{"formula": "Ba2Sn3O8", "sg": "C2/m, #12", "case": "temperature: 300", "xc": "Boltzmann equation in PET-MAD, on a structure that the potential relaxed and DFT didn't", "average κL at room temperature (MLIP, BTE) [W/m·K]": 6.30, "highest principal lattice thermal conductivity at room temperature from the Peierls–Boltzmann equation with a machine-learned force field [W/m·K]": 7.48, "Boltzmann-transport lattice thermal conductivity κl along the poorest-conducting direction at room temperature from a machine-learned force field [W/m·K]": 5.38, "anisotropy factor κ_lat(max)/κ_lat(min) at room temperature from the BTE with MLIP force constants": 1.39, "isotopically pure mean κL at room temperature (MLIP, BTE) [W/m·K]": 6.36, "average phonon linewidth-to-frequency ratio at room temperature from the Boltzmann transport equation with a machine-learned interatomic potential [%]": 1.8}
{"formula": "eitelite Na2Mg(CO3)2", "case": "temperature: 300", "xc": "Boltzmann equation in PET-MAD (on a structure that the potential relaxed and DFT didn't)", "average κL at room temperature (MLIP, BTE) [W/m·K]": 2.60, "highest principal lattice thermal conductivity at room temperature from the Peierls–Boltzmann equation with a machine-learned force field [W/m·K]": 2.90, "Boltzmann-transport lattice thermal conductivity κl along the poorest-conducting direction at room temperature from a machine-learned force field [W/m·K]": 2.10, "anisotropy factor κ_lat(max)/κ_lat(min) at room temperature from the BTE with MLIP force constants": 1.36, "isotopically pure mean κL at room temperature (MLIP, BTE) [W/m·K]": 2.60, "average phonon linewidth-to-frequency ratio at room temperature from the Boltzmann transport equation with a machine-learned interatomic potential [%]": 4.5}
{"formula": "Ba2TiSnO6", "sg": "Fm-3m, #225", "case": "temperature: 300", "xc": "Boltzmann equation in PET-MAD, on a structure that the potential relaxed and DFT didn't", "average κL at room temperature (MLIP, BTE) [W/m·K]": 8.62, "highest principal lattice thermal conductivity at room temperature from the Peierls–Boltzmann equation with a machine-learned force field [W/m·K]": 8.62, "Boltzmann-transport lattice thermal conductivity κl along the poorest-conducting direction at room temperature from a machine-learned force field [W/m·K]": 8.62, "anisotropy factor κ_lat(max)/κ_lat(min) at room temperature from the BTE with MLIP force constants": 1.00, "isotopically pure mean κL at room temperature (MLIP, BTE) [W/m·K]": 8.70, "average phonon linewidth-to-frequency ratio at room temperature from the Boltzmann transport equation with a machine-learned interatomic potential [%]": 2.0}
{"formula": "PbSeO4", "sg": "I41/a, #88", "case": "temperature: 300", "xc": "Boltzmann equation in PET-MAD, on a structure that the potential relaxed and DFT didn't", "average κL at room temperature (MLIP, BTE) [W/m·K]": 1.40, "highest principal lattice thermal conductivity at room temperature from the Peierls–Boltzmann equation with a machine-learned force field [W/m·K]": 1.60, "Boltzmann-transport lattice thermal conductivity κl along the poorest-conducting direction at room temperature from a machine-learned force field [W/m·K]": 1.00, "anisotropy factor κ_lat(max)/κ_lat(min) at room temperature from the BTE with MLIP force constants": 1.60, "isotopically pure mean κL at room temperature (MLIP, BTE) [W/m·K]": 1.41, "average phonon linewidth-to-frequency ratio at room temperature from the Boltzmann transport equation with a machine-learned interatomic potential [%]": 3.5}
{"formula": "LaCuTeS", "sg": "P21/c, #14", "case": "temperature: 300", "xc": "Boltzmann equation in PET-MAD, on a structure that the potential relaxed and DFT didn't", "average κL at room temperature (MLIP, BTE) [W/m·K]": 1.69, "highest principal lattice thermal conductivity at room temperature from the Peierls–Boltzmann equation with a machine-learned force field [W/m·K]": 2.19, "Boltzmann-transport lattice thermal conductivity κl along the poorest-conducting direction at room temperature from a machine-learned force field [W/m·K]": 1.23, "anisotropy factor κ_lat(max)/κ_lat(min) at room temperature from the BTE with MLIP force constants": 1.78, "isotopically pure mean κL at room temperature (MLIP, BTE) [W/m·K]": 1.70, "average phonon linewidth-to-frequency ratio at room temperature from the Boltzmann transport equation with a machine-learned interatomic potential [%]": 2.3}
{"formula": "cubic BaCl2", "case": "temperature: 300", "xc": "Boltzmann equation in PET-MAD, on a structure that the potential relaxed and DFT didn't", "average κL at room temperature (MLIP, BTE) [W/m·K]": 3.30, "highest principal lattice thermal conductivity at room temperature from the Peierls–Boltzmann equation with a machine-learned force field [W/m·K]": 3.30, "Boltzmann-transport lattice thermal conductivity κl along the poorest-conducting direction at room temperature from a machine-learned force field [W/m·K]": 3.30, "anisotropy factor κ_lat(max)/κ_lat(min) at room temperature from the BTE with MLIP force constants": 1.00, "isotopically pure mean κL at room temperature (MLIP, BTE) [W/m·K]": 3.33, "average phonon linewidth-to-frequency ratio at room temperature from the Boltzmann transport equation with a machine-learned interatomic potential [%]": 3.2}
{"formula": "SrI2", "sg": "Pbcn, #60", "case": "temperature: 300", "xc": "Boltzmann equation in PET-MAD, on a structure that the potential relaxed and DFT didn't", "average κL at room temperature (MLIP, BTE) [W/m·K]": 0.45, "highest principal lattice thermal conductivity at room temperature from the Peierls–Boltzmann equation with a machine-learned force field [W/m·K]": 0.46, "Boltzmann-transport lattice thermal conductivity κl along the poorest-conducting direction at room temperature from a machine-learned force field [W/m·K]": 0.42, "anisotropy factor κ_lat(max)/κ_lat(min) at room temperature from the BTE with MLIP force constants": 1.09, "isotopically pure mean κL at room temperature (MLIP, BTE) [W/m·K]": 0.45, "average phonon linewidth-to-frequency ratio at room temperature from the Boltzmann transport equation with a machine-learned interatomic potential [%]": 5.6}
{"formula": "Nowotny–Juza LiCdAs", "case": "temperature: 300, grain: 50", "xc": "Boltzmann equation in PET-MAD, on a structure that the potential relaxed and DFT didn't", "average κL at room temperature (MLIP, BTE) [W/m·K]": 6.58, "highest principal lattice thermal conductivity at room temperature from the Peierls–Boltzmann equation with a machine-learned force field [W/m·K]": 6.58, "Boltzmann-transport lattice thermal conductivity κl along the poorest-conducting direction at room temperature from a machine-learned force field [W/m·K]": 6.58, "anisotropy factor κ_lat(max)/κ_lat(min) at room temperature from the BTE with MLIP force constants": 1.00, "isotopically pure mean κL at room temperature (MLIP, BTE) [W/m·K]": 6.87, "average phonon linewidth-to-frequency ratio at room temperature from the Boltzmann transport equation with a machine-learned interatomic potential [%]": 2.2}
{"formula": "K2LiGaF6", "sg": "Fm-3m", "case": "temperature: 300", "xc": "Boltzmann equation in PET-MAD (on a structure that the potential relaxed and DFT didn't)", "average κL at room temperature (MLIP, BTE) [W/m·K]": 2.40, "highest principal lattice thermal conductivity at room temperature from the Peierls–Boltzmann equation with a machine-learned force field [W/m·K]": 2.40, "Boltzmann-transport lattice thermal conductivity κl along the poorest-conducting direction at room temperature from a machine-learned force field [W/m·K]": 2.40, "anisotropy factor κ_lat(max)/κ_lat(min) at room temperature from the BTE with MLIP force constants": 1.00, "isotopically pure mean κL at room temperature (MLIP, BTE) [W/m·K]": 2.40, "average phonon linewidth-to-frequency ratio at room temperature from the Boltzmann transport equation with a machine-learned interatomic potential [%]": 4.8}
{"formula": "Rb2TiO3", "sg": "Cmcm, #63", "case": "temperature: 300", "xc": "Boltzmann equation in PET-MAD (on a structure that the potential relaxed and DFT didn't)", "average κL at room temperature (MLIP, BTE) [W/m·K]": 2.70, "highest principal lattice thermal conductivity at room temperature from the Peierls–Boltzmann equation with a machine-learned force field [W/m·K]": 5.40, "Boltzmann-transport lattice thermal conductivity κl along the poorest-conducting direction at room temperature from a machine-learned force field [W/m·K]": 1.30, "anisotropy factor κ_lat(max)/κ_lat(min) at room temperature from the BTE with MLIP force constants": 4.25, "isotopically pure mean κL at room temperature (MLIP, BTE) [W/m·K]": 2.70, "average phonon linewidth-to-frequency ratio at room temperature from the Boltzmann transport equation with a machine-learned interatomic potential [%]": 3.8}
{"formula": "ScPO4", "sg": "I41/amd, #141", "case": "temperature: 300, grain: 20", "xc": "Boltzmann equation in PET-MAD, on a structure that the potential relaxed and DFT didn't", "average κL at room temperature (MLIP, BTE) [W/m·K]": 15.02, "highest principal lattice thermal conductivity at room temperature from the Peierls–Boltzmann equation with a machine-learned force field [W/m·K]": 20.92, "Boltzmann-transport lattice thermal conductivity κl along the poorest-conducting direction at room temperature from a machine-learned force field [W/m·K]": 12.07, "anisotropy factor κ_lat(max)/κ_lat(min) at room temperature from the BTE with MLIP force constants": 1.73, "isotopically pure mean κL at room temperature (MLIP, BTE) [W/m·K]": 15.05, "average phonon linewidth-to-frequency ratio at room temperature from the Boltzmann transport equation with a machine-learned interatomic potential [%]": 1.2}
{"formula": "Cu3VTe2S2", "sg": "P-42m", "case": "temperature: 300", "xc": "Boltzmann equation in PET-OMat, on a structure that the potential relaxed and DFT didn't", "average κL at room temperature (MLIP, BTE) [W/m·K]": 2.87, "highest principal lattice thermal conductivity at room temperature from the Peierls–Boltzmann equation with a machine-learned force field [W/m·K]": 3.16, "Boltzmann-transport lattice thermal conductivity κl along the poorest-conducting direction at room temperature from a machine-learned force field [W/m·K]": 2.31, "anisotropy factor κ_lat(max)/κ_lat(min) at room temperature from the BTE with MLIP force constants": 1.37, "isotopically pure mean κL at room temperature (MLIP, BTE) [W/m·K]": 2.91, "average phonon linewidth-to-frequency ratio at room temperature from the Boltzmann transport equation with a machine-learned interatomic potential [%]": 2.1}
{"formula": "H-LaBO3", "sg": "P21/m, #11", "case": "temperature: 300", "xc": "Boltzmann equation in PET-MAD, on a structure that the potential relaxed and DFT didn't", "average κL at room temperature (MLIP, BTE) [W/m·K]": 1.97, "highest principal lattice thermal conductivity at room temperature from the Peierls–Boltzmann equation with a machine-learned force field [W/m·K]": 2.68, "Boltzmann-transport lattice thermal conductivity κl along the poorest-conducting direction at room temperature from a machine-learned force field [W/m·K]": 1.29, "anisotropy factor κ_lat(max)/κ_lat(min) at room temperature from the BTE with MLIP force constants": 2.09, "isotopically pure mean κL at room temperature (MLIP, BTE) [W/m·K]": 1.99, "average phonon linewidth-to-frequency ratio at room temperature from the Boltzmann transport equation with a machine-learned interatomic potential [%]": 7.6}
{"formula": "KCaBi", "sg": "P4/nmm", "case": "temperature: 300", "xc": "Boltzmann equation in PET-MAD, on a structure that the potential relaxed and DFT didn't", "average κL at room temperature (MLIP, BTE) [W/m·K]": 1.47, "highest principal lattice thermal conductivity at room temperature from the Peierls–Boltzmann equation with a machine-learned force field [W/m·K]": 1.78, "Boltzmann-transport lattice thermal conductivity κl along the poorest-conducting direction at room temperature from a machine-learned force field [W/m·K]": 0.86, "anisotropy factor κ_lat(max)/κ_lat(min) at room temperature from the BTE with MLIP force constants": 2.07, "isotopically pure mean κL at room temperature (MLIP, BTE) [W/m·K]": 1.49, "average phonon linewidth-to-frequency ratio at room temperature from the Boltzmann transport equation with a machine-learned interatomic potential [%]": 3.0}
{"formula": "CsRb2Li3Sb2", "sg": "R-3m, #166", "case": "temperature: 300", "xc": "Boltzmann equation in PET-OMat, on a structure that the potential relaxed and DFT didn't", "average κL at room temperature (MLIP, BTE) [W/m·K]": 0.54, "highest principal lattice thermal conductivity at room temperature from the Peierls–Boltzmann equation with a machine-learned force field [W/m·K]": 0.61, "Boltzmann-transport lattice thermal conductivity κl along the poorest-conducting direction at room temperature from a machine-learned force field [W/m·K]": 0.39, "anisotropy factor κ_lat(max)/κ_lat(min) at room temperature from the BTE with MLIP force constants": 1.56, "isotopically pure mean κL at room temperature (MLIP, BTE) [W/m·K]": 0.57, "average phonon linewidth-to-frequency ratio at room temperature from the Boltzmann transport equation with a machine-learned interatomic potential [%]": 7.2}
{"formula": "NiOsSb4", "sg": "P2/m, #10", "case": "temperature: 300", "xc": "Boltzmann equation in PET-OMat, on a structure that the potential relaxed and DFT didn't", "average κL at room temperature (MLIP, BTE) [W/m·K]": 5.82, "highest principal lattice thermal conductivity at room temperature from the Peierls–Boltzmann equation with a machine-learned force field [W/m·K]": 7.22, "Boltzmann-transport lattice thermal conductivity κl along the poorest-conducting direction at room temperature from a machine-learned force field [W/m·K]": 3.62, "anisotropy factor κ_lat(max)/κ_lat(min) at room temperature from the BTE with MLIP force constants": 2.00, "isotopically pure mean κL at room temperature (MLIP, BTE) [W/m·K]": 5.87, "average phonon linewidth-to-frequency ratio at room temperature from the Boltzmann transport equation with a machine-learned interatomic potential [%]": 1.4}
{"formula": "Cu2MgSiSe4", "sg": "I-42m", "case": "temperature: 300", "xc": "Boltzmann equation in PET-MAD, on a structure that the potential relaxed and DFT didn't", "average κL at room temperature (MLIP, BTE) [W/m·K]": 3.97, "highest principal lattice thermal conductivity at room temperature from the Peierls–Boltzmann equation with a machine-learned force field [W/m·K]": 4.21, "Boltzmann-transport lattice thermal conductivity κl along the poorest-conducting direction at room temperature from a machine-learned force field [W/m·K]": 3.49, "anisotropy factor κ_lat(max)/κ_lat(min) at room temperature from the BTE with MLIP force constants": 1.21, "isotopically pure mean κL at room temperature (MLIP, BTE) [W/m·K]": 4.03, "average phonon linewidth-to-frequency ratio at room temperature from the Boltzmann transport equation with a machine-learned interatomic potential [%]": 2.5}
{"formula": "scheelite-type LiScF4", "case": "temperature: 300", "xc": "Boltzmann equation in PET-MAD (on a structure that the potential relaxed and DFT didn't)", "average κL at room temperature (MLIP, BTE) [W/m·K]": 5.30, "highest principal lattice thermal conductivity at room temperature from the Peierls–Boltzmann equation with a machine-learned force field [W/m·K]": 5.40, "Boltzmann-transport lattice thermal conductivity κl along the poorest-conducting direction at room temperature from a machine-learned force field [W/m·K]": 5.20, "anisotropy factor κ_lat(max)/κ_lat(min) at room temperature from the BTE with MLIP force constants": 1.03, "isotopically pure mean κL at room temperature (MLIP, BTE) [W/m·K]": 5.40, "average phonon linewidth-to-frequency ratio at room temperature from the Boltzmann transport equation with a machine-learned interatomic potential [%]": 3.2}
{"formula": "post-perovskite CaSnO3", "case": "temperature: 300", "xc": "Boltzmann equation in PET-MAD (on a structure that the potential relaxed and DFT didn't)", "average κL at room temperature (MLIP, BTE) [W/m·K]": 12.90, "highest principal lattice thermal conductivity at room temperature from the Peierls–Boltzmann equation with a machine-learned force field [W/m·K]": 18.00, "Boltzmann-transport lattice thermal conductivity κl along the poorest-conducting direction at room temperature from a machine-learned force field [W/m·K]": 7.80, "anisotropy factor κ_lat(max)/κ_lat(min) at room temperature from the BTE with MLIP force constants": 2.30, "isotopically pure mean κL at room temperature (MLIP, BTE) [W/m·K]": 13.20, "average phonon linewidth-to-frequency ratio at room temperature from the Boltzmann transport equation with a machine-learned interatomic potential [%]": 1.5, "observed": "CaSnO3 (Pnma): thermal conductivity 0.0327 W/(cm K) (318.7 K, specimen density 5.08 g/cm3, 0.57% water absorption)"}
{"formula": "SrRh2O4", "sg": "P2/m", "case": "temperature: 300, grain: 20", "xc": "Boltzmann equation in PET-MAD, on a structure that the potential relaxed and DFT didn't", "average κL at room temperature (MLIP, BTE) [W/m·K]": 16.52, "highest principal lattice thermal conductivity at room temperature from the Peierls–Boltzmann equation with a machine-learned force field [W/m·K]": 25.34, "Boltzmann-transport lattice thermal conductivity κl along the poorest-conducting direction at room temperature from a machine-learned force field [W/m·K]": 6.43, "anisotropy factor κ_lat(max)/κ_lat(min) at room temperature from the BTE with MLIP force constants": 3.94, "isotopically pure mean κL at room temperature (MLIP, BTE) [W/m·K]": 16.59, "average phonon linewidth-to-frequency ratio at room temperature from the Boltzmann transport equation with a machine-learned interatomic potential [%]": 1.0}
{"formula": "Cu2GaAlS4", "sg": "I-4, #82", "case": "temperature: 300", "xc": "Boltzmann equation in PET-MAD (on a structure that the potential relaxed and DFT didn't)", "average κL at room temperature (MLIP, BTE) [W/m·K]": 5.40, "highest principal lattice thermal conductivity at room temperature from the Peierls–Boltzmann equation with a machine-learned force field [W/m·K]": 5.50, "Boltzmann-transport lattice thermal conductivity κl along the poorest-conducting direction at room temperature from a machine-learned force field [W/m·K]": 5.20, "anisotropy factor κ_lat(max)/κ_lat(min) at room temperature from the BTE with MLIP force constants": 1.06, "isotopically pure mean κL at room temperature (MLIP, BTE) [W/m·K]": 5.50, "average phonon linewidth-to-frequency ratio at room temperature from the Boltzmann transport equation with a machine-learned interatomic potential [%]": 3.5}
{"formula": "PdPt3S4", "sg": "Cmmm", "case": "temperature: 300", "xc": "Boltzmann equation in PET-MAD, on a structure that the potential relaxed and DFT didn't", "average κL at room temperature (MLIP, BTE) [W/m·K]": 44.29, "highest principal lattice thermal conductivity at room temperature from the Peierls–Boltzmann equation with a machine-learned force field [W/m·K]": 52.34, "Boltzmann-transport lattice thermal conductivity κl along the poorest-conducting direction at room temperature from a machine-learned force field [W/m·K]": 32.65, "anisotropy factor κ_lat(max)/κ_lat(min) at room temperature from the BTE with MLIP force constants": 1.60, "isotopically pure mean κL at room temperature (MLIP, BTE) [W/m·K]": 46.55, "average phonon linewidth-to-frequency ratio at room temperature from the Boltzmann transport equation with a machine-learned interatomic potential [%]": 0.3}
{"formula": "In2Se3", "sg": "P31m, #157", "case": "temperature: 300", "xc": "Boltzmann equation in PET-MAD, on a structure that the potential relaxed and DFT didn't", "average κL at room temperature (MLIP, BTE) [W/m·K]": 0.93, "highest principal lattice thermal conductivity at room temperature from the Peierls–Boltzmann equation with a machine-learned force field [W/m·K]": 1.00, "Boltzmann-transport lattice thermal conductivity κl along the poorest-conducting direction at room temperature from a machine-learned force field [W/m·K]": 0.80, "anisotropy factor κ_lat(max)/κ_lat(min) at room temperature from the BTE with MLIP force constants": 1.24, "isotopically pure mean κL at room temperature (MLIP, BTE) [W/m·K]": 0.94, "average phonon linewidth-to-frequency ratio at room temperature from the Boltzmann transport equation with a machine-learned interatomic potential [%]": 3.7, "observed": "In2Se3 (α): thermal conductivity 1.05 W/(m K) (300 K)"}
{"formula": "LiCdInF6", "sg": "P-31c, #163", "case": "temperature: 300", "xc": "Boltzmann equation in PET-MAD, on a structure that the potential relaxed and DFT didn't", "average κL at room temperature (MLIP, BTE) [W/m·K]": 3.06, "highest principal lattice thermal conductivity at room temperature from the Peierls–Boltzmann equation with a machine-learned force field [W/m·K]": 3.32, "Boltzmann-transport lattice thermal conductivity κl along the poorest-conducting direction at room temperature from a machine-learned force field [W/m·K]": 2.92, "anisotropy factor κ_lat(max)/κ_lat(min) at room temperature from the BTE with MLIP force constants": 1.14, "isotopically pure mean κL at room temperature (MLIP, BTE) [W/m·K]": 3.07, "average phonon linewidth-to-frequency ratio at room temperature from the Boltzmann transport equation with a machine-learned interatomic potential [%]": 5.2}
{"formula": "half-Heusler ZrNiGe", "case": "temperature: 300", "xc": "Boltzmann equation in PET-OMat, on a structure that the potential relaxed and DFT didn't", "average κL at room temperature (MLIP, BTE) [W/m·K]": 18.91, "highest principal lattice thermal conductivity at room temperature from the Peierls–Boltzmann equation with a machine-learned force field [W/m·K]": 18.91, "Boltzmann-transport lattice thermal conductivity κl along the poorest-conducting direction at room temperature from a machine-learned force field [W/m·K]": 18.91, "anisotropy factor κ_lat(max)/κ_lat(min) at room temperature from the BTE with MLIP force constants": 1.00, "isotopically pure mean κL at room temperature (MLIP, BTE) [W/m·K]": 21.81, "average phonon linewidth-to-frequency ratio at room temperature from the Boltzmann transport equation with a machine-learned interatomic potential [%]": 0.6}
{"formula": "BaPdO2", "sg": "Cmcm", "case": "temperature: 300", "xc": "Boltzmann equation in PET-MAD, on a structure that the potential relaxed and DFT didn't", "average κL at room temperature (MLIP, BTE) [W/m·K]": 6.07, "highest principal lattice thermal conductivity at room temperature from the Peierls–Boltzmann equation with a machine-learned force field [W/m·K]": 10.04, "Boltzmann-transport lattice thermal conductivity κl along the poorest-conducting direction at room temperature from a machine-learned force field [W/m·K]": 3.54, "anisotropy factor κ_lat(max)/κ_lat(min) at room temperature from the BTE with MLIP force constants": 2.84, "isotopically pure mean κL at room temperature (MLIP, BTE) [W/m·K]": 6.22, "average phonon linewidth-to-frequency ratio at room temperature from the Boltzmann transport equation with a machine-learned interatomic potential [%]": 2.3}
{"formula": "MgBr2", "sg": "Pnnm, #58", "case": "temperature: 300", "xc": "Boltzmann equation in PET-MAD, on a structure that the potential relaxed and DFT didn't", "average κL at room temperature (MLIP, BTE) [W/m·K]": 2.18, "highest principal lattice thermal conductivity at room temperature from the Peierls–Boltzmann equation with a machine-learned force field [W/m·K]": 2.95, "Boltzmann-transport lattice thermal conductivity κl along the poorest-conducting direction at room temperature from a machine-learned force field [W/m·K]": 1.73, "anisotropy factor κ_lat(max)/κ_lat(min) at room temperature from the BTE with MLIP force constants": 1.71, "isotopically pure mean κL at room temperature (MLIP, BTE) [W/m·K]": 2.21, "average phonon linewidth-to-frequency ratio at room temperature from the Boltzmann transport equation with a machine-learned interatomic potential [%]": 3.9}
{"formula": "Na2HgSnSe4", "sg": "Pmn21", "case": "temperature: 300", "xc": "Boltzmann equation in PET-MAD, on a structure that the potential relaxed and DFT didn't", "average κL at room temperature (MLIP, BTE) [W/m·K]": 0.47, "highest principal lattice thermal conductivity at room temperature from the Peierls–Boltzmann equation with a machine-learned force field [W/m·K]": 0.60, "Boltzmann-transport lattice thermal conductivity κl along the poorest-conducting direction at room temperature from a machine-learned force field [W/m·K]": 0.36, "anisotropy factor κ_lat(max)/κ_lat(min) at room temperature from the BTE with MLIP force constants": 1.68, "isotopically pure mean κL at room temperature (MLIP, BTE) [W/m·K]": 0.47, "average phonon linewidth-to-frequency ratio at room temperature from the Boltzmann transport equation with a machine-learned interatomic potential [%]": 7.3}
{"formula": "Li3SrCuN2", "sg": "Pmmm, #47", "case": "temperature: 300", "xc": "Boltzmann equation in PET-MAD, on a structure that the potential relaxed and DFT didn't", "average κL at room temperature (MLIP, BTE) [W/m·K]": 7.45, "highest principal lattice thermal conductivity at room temperature from the Peierls–Boltzmann equation with a machine-learned force field [W/m·K]": 12.96, "Boltzmann-transport lattice thermal conductivity κl along the poorest-conducting direction at room temperature from a machine-learned force field [W/m·K]": 2.50, "anisotropy factor κ_lat(max)/κ_lat(min) at room temperature from the BTE with MLIP force constants": 5.18, "isotopically pure mean κL at room temperature (MLIP, BTE) [W/m·K]": 7.63, "average phonon linewidth-to-frequency ratio at room temperature from the Boltzmann transport equation with a machine-learned interatomic potential [%]": 3.1}
{"formula": "Lu2Zn3P4", "sg": "P63/mmc, #194", "case": "temperature: 300", "xc": "Boltzmann equation in PET-MAD, on a structure that the potential relaxed and DFT didn't", "average κL at room temperature (MLIP, BTE) [W/m·K]": 7.28, "highest principal lattice thermal conductivity at room temperature from the Peierls–Boltzmann equation with a machine-learned force field [W/m·K]": 9.41, "Boltzmann-transport lattice thermal conductivity κl along the poorest-conducting direction at room temperature from a machine-learned force field [W/m·K]": 3.04, "anisotropy factor κ_lat(max)/κ_lat(min) at room temperature from the BTE with MLIP force constants": 3.10, "isotopically pure mean κL at room temperature (MLIP, BTE) [W/m·K]": 7.59, "average phonon linewidth-to-frequency ratio at room temperature from the Boltzmann transport equation with a machine-learned interatomic potential [%]": 1.6}
{"formula": "Cu3NbSe3S", "sg": "R3m, #160", "case": "temperature: 300", "xc": "Boltzmann equation in PET-OMAD (on a structure that the potential relaxed and DFT didn't)", "average κL at room temperature (MLIP, BTE) [W/m·K]": 5.34}
{"formula": "NaSbB2O6", "sg": "R-3", "case": "temperature: 300", "xc": "Boltzmann equation in PET-MAD, on a structure that the potential relaxed and DFT didn't", "average κL at room temperature (MLIP, BTE) [W/m·K]": 10.77, "highest principal lattice thermal conductivity at room temperature from the Peierls–Boltzmann equation with a machine-learned force field [W/m·K]": 14.69, "Boltzmann-transport lattice thermal conductivity κl along the poorest-conducting direction at room temperature from a machine-learned force field [W/m·K]": 2.93, "anisotropy factor κ_lat(max)/κ_lat(min) at room temperature from the BTE with MLIP force constants": 5.01, "isotopically pure mean κL at room temperature (MLIP, BTE) [W/m·K]": 10.89, "average phonon linewidth-to-frequency ratio at room temperature from the Boltzmann transport equation with a machine-learned interatomic potential [%]": 1.5}